{"formula": "bare Al(111) surface", "case": "ordered monolayer of the sulfonic acid C8H18O3S (R-SO3H → RSO3* + ½ H2, R = octyl), surface density 4.84 molecules per nm², 1 in each cell", "xc": "r2SCAN+rVV10 on rev-vdW-DF2 geometries", "remark": "this kind of calculation missed its lab check; such changes were mostly too negative; a thicker slab binds a little more weakly", "overlayer-induced change in work function ΔW [eV]": -2.09}
{"formula": "an extra B atom in amorphous TaB2", "case": "relaxed from the largest voids, mean over sites", "xc": "r2SCAN", "remark": "not checked against measurements; a learned potential made the glass", "solution energy referenced to bulk B [eV]": 0.45}
{"formula": "cubic Y2O3", "case": "O_i–Hf_Y center, charge 0, spin 1/2, on the Y site with 6 O at a mean 2.28 Å, about C1 symmetry, nucleus: Y with 7 O at 2.24 to 2.49 Å, 2.29 Å from the atom with the most spin", "xc": "HSE06", "remark": "this charge is never the stable one; the isotropic part lacks core polarization", "⁸⁹Y principal hyperfine coupling constant (smallest in magnitude) [MHz]": 6.49, "intermediate-magnitude principal component of A(⁸⁹Y) [MHz]": 8.19, "largest-magnitude principal value of the ⁸⁹Y hyperfine tensor [MHz]": 8.78}
{"formula": "CO2 adsorbate on the clean (100) surface of copper", "case": "undissociated, 0.99 molecules/nm²", "xc": "r2SCAN+rVV10", "surface deformation energy [eV]": 0.00, "energy cost of distorting the adsorbate from its free geometry to its adsorbed geometry [eV]": 0.00, "ΔE_int of the deformed adsorbate and slab [eV]": -0.23, "nonlocal dispersion contribution to the adsorption energy [eV]": -0.14, "adsorption-induced change in zero-point energy [eV]": 0.00, "highest harmonic wavenumber of the adsorbate [cm-1]": 2385}
{"formula": "diffusion of the interstitial F along the Σ3 (111)[1-10] symmetric tilt grain boundary in CsCl-type RuAl", "xc": "RPBE", "remark": "not checked against measurements", "diffusion barrier along [1-10] [eV]": 1.48, "diffusion barrier along [11-2] [eV]": 1.48, "excess migration barrier over bulk for the easiest direction [eV]": 1.38, "migration barrier in the easiest direction minus the bulk's, plus the segregation energy [eV]": -1.04}
{"formula": "H-covered GaP(001)-2×2", "case": "neutral Si atom on P's site, one H on each dimer, 1.18 nm² cell", "xc": "HSE06-D3(BJ)//r2SCAN+rVV10", "remark": "r2SCAN+rVV10 missed its lab check; its electronic state is in doubt", "segregation energy from the ninth atomic layer to the top atomic layer (a covered site) (negative if favourable) [eV]": -1.07, "segregation energy from the ninth atomic layer to the top atomic layer (a threefold site next to one anion) (negative if favourable) [eV]": -1.06, "segregation energy E(atomic layer 3) − E(atomic layer 9) [eV]": -0.57, "E_seg from atomic layer 9 to atomic layer 5 (negative if favourable) [eV]": -0.01, "E_seg (atomic layer 9 → 7, negative = favorable) [eV]": -0.06}
{"formula": "monoclinic HfO2", "sg": "P21/c", "case": "Ta_Hf–N_O center, charge -1, spin 1/2, on the O site with 4 Hf at a mean 2.20 Å, about C1 symmetry, nucleus: O with 2 Hf at 2.03 to 2.12 Å and 1 Ta at 2.09 Å, 2.09 Å from the atom with the most spin", "xc": "r2SCAN on HSE06 geometries", "remark": "in a test radical the isotropic part was over 25% off the all-electron value", "¹⁷O isotropic hyperfine coupling constant [MHz]": 1.13, "anisotropic ¹⁷O hyperfine coupling constant b (A∥ = a + 2b) [MHz]": -1.69}
{"formula": "otherwise clean GaN(10-10)", "case": "reaction GeH4(g) + NH2* → NH(GeH3)* + H2(g) (exchange with a surface group; the two bonds swap partners) at a surface Ga atom, a neighbouring N bears H, 1.32 nm² cell", "xc": "transition-state theory on RPBE//r2SCAN+rVV10", "remark": "not checked against measurements", "log10 of the reaction rate per free site in s⁻¹ from the gas at 1 Torr and 700 °C": -1.2, "log10 of the reaction rate per free site in s⁻¹ from the gas at 1 Torr and 900 °C": -0.6, "log10 of the reaction rate per free site in s⁻¹ from the gas at 1 Torr and 1100 °C": -0.1}